First-principles data

PBEsol run on PtSi (Pnma), off-center Cl on Pt's site (remark: the crystal distorts easily, so it may depend on the cell; may depend on the cell's size; another form has nearly the same energy) finished: point-defect relaxation volume from a 192-site supercell calculation = 11.9 Å^3, distance from the point-defect atom to the closest silicon atom = 2.17 angstrom, off-center displacement of the Cl defect atom = 0.85 angstrom, Bader charge on the Cl point-defect atom = -0.90 e
r2SCAN+rVV10 run on polar Pca2_1 HfO2(001) slab between two CoAl(110) electrodes held at the same potential, 8 cation planes thick, CsCl-type CoAl strained to fit the film, abrupt single-domain model, polarization counted from cubic fluorite, at the interface that the polarization points toward (remark: not checked against measurements; the electrode is strained by up to 7.3%; the film reconstructed here) finished: interface distance d from the film's terminal cations to the electrode's first atomic layer = 2.43 angstrom, Δz_buckling (first electrode layer) = 0.99 angstrom, Bader charge summed over the near half of the electrode, per interface area = -1.14 e/nm², average net Bader charge of the outermost O in the film = -1.32 e, signed distance from the film's outermost cation plane to its outermost oxygen atom (outward positive) = 0.51 angstrom
r2SCAN+rVV10 run on Zn/Nb co-substituted wurtzite GaN with cation-site fractions of 8.33% Zn and 4.17% Nb, zero stress, single Ga42Zn4Nb2N48 SQS, homogeneous polarization switching via the nonpolar h-BN-like phase finished: volume per cation site at the transition state = 22.51 Å^3, (c/a)_TS = 1.427, theoretical E_gap (at the transition state) = 1.81 eV
ωB97M-V/C-PCM//B3LYP-D4 run on the aqueous cleavage of the Ge-Si bond of Ge(OSiH3)2(SiH3)-SiH3 (a cluster model of SiGe under its native oxide) by OH⁻, 3 further explicit waters, etchant at 1 mol/L, associative path (remark: this method missed its lab check; the change with temperature is unreliable; rough, as its top isn't a saddle; ωB97M-V's barriers for Ge and SiGe are far above those from measured etch rates) finished: per-bond log10 TST rate (rate in s⁻¹) for 1 M etchant at T = 80 °C = 1.7
r2SCAN+rVV10//rev-vdW-DF2 run on CH2CCHCCH on the Ni/Si-terminated NiSi(010) surface (b < a < c setting) (remark: the same calculation in rev-vdW-DF2 missed its lab check) finished: E_ads (negative if bound) = -5.05 eV, E_f (vs. CH4(g), H2(g)) = 5.29 eV
ωB97M-V without VV10//ωB97X-D3(BJ) run on gaseous SiMe3(OH), name: hydroxytrimethylsilane finished: dipole moment = 1.31 D
RPBE + a wind-force scattering model run on copper dialuminide (CuAl2) (I4/mcm), vacancy-mediated Al self-diffusion jump, jump distance 2.7 Å, fractional displacement (-0.32, -0.32, 0) (remark: the same calculation in r2SCAN missed its lab check) finished: electron-wind parameter K = ρZ_wind for I ∥ jump vector, counted negative when the wind drives the atom along the electron flow = -74 micro-ohm cm
r2SCAN+rVV10 run on clean C(100)-(2×1) surface of diamond, with symmetric dimers, after uptake of 19.8 F atoms/nm², reaction F(g) → F(surface), surface unit cell of 1.01 nm² (remark: this method missed its lab check on metals; a rebuilt layer, which a real surface needn't reach; r2SCAN+rVV10's magnetism here may be an artefact; this coverage is unstable against its neighbours, or a lower structure was missed) finished: mean reaction energy between zero coverage and this coverage = -4.04 eV
rev-vdW-DF2 with HSE06 band edges run on α-GeSe (Pnma), Hf on Ge's site, with the pure elements as reservoirs (remark: not checked against measurements) finished: ΔH_f (E_F = E_VBM + E_g/2) = -0.83 eV, ground-state defect charge for E_F − E_V = E_g/2 = 2 e
r²SCAN run on F at a Σ = 5 (001) twist boundary in fcc Rh, one solute per 0.72 nm² of boundary area (remark: only its sign was checked against measurements) finished: Rice-Wang change in cleavage work per impurity atom (negative when embrittling), impurity at its minimum-energy site on either cleaved surface = -2.60 eV, ΔW_sep per unit area with the solute on its preferred fracture surface, at the most stable site = -0.58 J m-2
r2SCAN + Landauer transport run on Cu at the Σ3(112)[1-10] symmetric tilt GB in fcc Ir, on Ir sites, solute coverage 1.38 atoms/nm² (remark: this method missed its lab check on pure metals' clean boundaries; may not be converged) finished: added area-specific resistance vs. the undoped boundary = 0.087 fΩ m², Sharvin-corrected specific resistance = 0.661 fΩ m², mean electron reflectivity = 56.9 %, Landauer conductance per unit area = 0.8600 ×10¹⁵ S/m²
BEEF-vdW on rescaled rev-vdW-DF2 geometries run on Cu in place of one Si atom 2.7 Å below the Si-terminated hexagonal MoSi2(10-11) surface (remark: the same calculation in rev-vdW-DF2 missed its lab check on pure metals) finished: substitution energy of Cu for Si relative to bulk Cu and bulk Si = 1.06 eV, ΔE_seg (this site minus the equivalent site at 4.5 Å depth) = -0.12 eV